Computed values

Calculations on the band of the antisymmetric Al-C stretch of CH3 bonded to two Al (mixed with the symmetric Al-C stretch of CH3 bonded to Al; one mode per cell) at the reacting site after the step O-SiMe3* + Al2Me6 → O-Al2Me5* + SiMe4 (earlier: SiMe3(NMe2) binds at O-H and loses NMe2 as HNMe2) on (101)-oriented alpha-cristobalite SiO2 with 4.9 Q3 Si-OH surface sites per nm² (in-plane cell area of 1.6 nm²) with rev-vdW-DF2 (remark: such values missed their lab check in r2SCAN+rVV10; the product may have lower forms) yield a harmonic vibrational wavenumber ν̃ of 506 cm-1.